DFT results

Crystal & Space group & System & Method & Remark & Result \\
\hline
the reaction SiHCl3* → SiCl3* + H* on Si-terminated Mo3Si(110) precovered with 7.4 Br per nm² & - & 1.35 nm² cell & optB88-vdW//rev-vdW-DF2 & the same calculation in rev-vdW-DF2 missed its lab check on clean surfaces' barriers; the layer rearranges into a higher form than its reference, and a lower one may exist; DFT didn't follow the whole path; it binds differently on the clean surface; the clean surface's value is doubtful & coverage-induced shift of the transition-state energy from its clean-surface value, both relative to the gas phase 1.53 eV \\
Ga$_2$O$_3$ with an amorphous structure & - & Ga atom (bonded to 4 O; 3.85 Å from the defect) at an O vacancy (charge +2; the missing O was bonded to 3 Ga; nearest metals Ga at 2.1 Å, Ga at 2.2 Å, Ga at 3.0 Å, Ga at 3.1 Å and Ga at 3.3 Å) & LAK on r2SCAN geometries & such values missed their lab check; a learned potential made the glass & ⁷¹Ga quadrupole coupling constant (C_Q) -21.3 MHz \\
amorphous In-Ga-Zn-O (In:Ga:Zn = 1:1:4) & - & O atom (bonded to 2 In and 2 Zn; 2.49 Å from the defect) at interstitial H (charge -1; as a hydroxyl; nearest metals Zn at 2.5 Å, In at 2.6 Å, Zn at 2.9 Å, In at 2.9 Å and Zn at 3.4 Å) & HSE06 on r2SCAN geometries & such values missed their lab check; a learned potential made the glass; metals trap two of the electrons, and in HSE06 such forms are almost never as stable as charge +1; includes a lasting rearrangement of the glass & ¹⁷O C_Q -2.79 MHz \\
β-Si$_3$N$_4$(0001) (NH$_2$: 6.0/nm², NH: 6.0/nm²) & - & reaction N-H* + ZrCp(NMe2)3 → N-Zr(NMe2)3* + CpH (first ligand exchange), slab area 1.50 nm² per cell & rev-vdW-DF2//r2SCAN+rVV10 & not checked against measurements & energy of adsorption of the unreacted species (exothermic taken as negative) -0.69 eV; ΔE from infinitely separated reactants to infinitely separated products 0.51 eV; net energy change from isolated reactants to isolated products at the most favorable site examined 0.32 eV; energy of the adsorbed products relative to the separated reactants, prior to desorption 0.40 eV; energy required to desorb the gaseous product 0.11 eV \\
an Al vacancy near the interface of Si3N4 on the polar faces of Al0.25Ga0.75N & - & 3.2 Å into the Al0.25Ga0.75N from interface 1, the metal face, (0001), of Al0.25Ga0.75N against Si3N4, at a site bonded to 4 N & DFT-HSE06 & one site in one model & M$_{tot}$ (spin) for charge state 0 3 Bohr magnetons; shortest N-N distance across the vacancy in charge state 0 3.45 Å; max. Hirshfeld spin per atom (N, q = 0) 0.74 Bohr magnetons \\
amorphous Ga-Zn oxide (Ga:Zn = 1:2) & - & O atom (bonded to 1 Ga and 3 Zn; 3.27 Å from the defect) at interstitial H (charge -1; as H on metal; nearest metals Zn at 1.6 Å, Zn at 1.7 Å, Ga at 2.5 Å, Zn at 2.9 Å and Zn at 2.9 Å) & DFT-r2SCAN & not checked against measurements; a learned potential made the glass; usually not the lowest form at this charge; includes a lasting rearrangement of the glass; without the cell's charged background, about 0.2 eV higher per unit of positive charge; with the core hole its sign may differ & initial-state O 1s core-level shift (CLS) from the mean O binding energy in the defect-free film -0.44 eV; initial-state O 1s core-level shift (CLS) from the same atom's binding energy in the pristine structure -0.20 eV \\
bixbyite indium oxide & Ia$\bar{3}$ & substitutional Ir on the In site, charge +1, spin 1/2, on the In site with 6 O at a mean 2.18 Å, about Ci symmetry, nucleus: Ir with 6 O at 2.00 to 2.06 Å, part of the defect and with the most spin & PBEsol on HSE06 geometries & - & Voronoi atomic spin population ρ 0.617 electrons \\
the aqueous oxidation of the Si-Ge bond of SiH(GeH3)(OH)-GeH3 (a cluster model of SiGe) by H2O2 with F⁻ & - & 3 further explicit waters, etchant at 1 mol/L, its parts already together, multistep oxidation & ωB97M-V/SMD//B3LYP-D4 & this method missed its lab check & electronic energy change on forming the reactant complex from the isolated reactants -45.3 kJ mol⁻¹; electronic energy ΔE of transition state 1 (hydrogen transfer and Si–O bond formation) referenced to the free reactants 5.6 kJ mol⁻¹; E$_{elec}$ rel. to isolated reactants (INT, adduct) -4.5 kJ mol⁻¹; electronic energy of the second transition state relative to the separated reactants (Ge-O forms, Si-Ge breaks, O-O breaks and 2 H transfers) 17.5 kJ/mol; E$_{elec}$(PC) rel. to isolated reactants -498.0 kJ mol⁻¹ \\